DFT results

low-density a-InGaZnO4 (ρ = 5.24 g/cm³), metal atom (of those within 4 Å) whose 1s level changes most at an O vacancy (charge +2)
functional: r2SCAN
remark: such values missed their lab check; a learned potential made the glass; some sites aren't minima in HSE06; most sites include a lasting rearrangement of the glass
absolute ⁶⁷Zn C_Q (mean of 20 sites where that metal is Zn): 40.3 MHz
unsigned ⁶⁷Zn QCC (C_Q), min. over 20 Zn sites: 13.3 MHz
max abs(C_Q) of ⁶⁷Zn over 20 sites where the atom is Zn: 57.5 MHz
1σ variation over 20 Zn sites in the unsigned ⁶⁷Zn NMR quadrupolar coupling C_Q: 14.2 MHz
size of the quadrupole coupling C_Q of ⁶⁷Zn (mean over the 11 sites where it's bonded to 3 O): 50.8 MHz
size of the quadrupole coupling C_Q of ⁶⁷Zn (mean over the 9 sites where it's bonded to 4 O): 27.4 MHz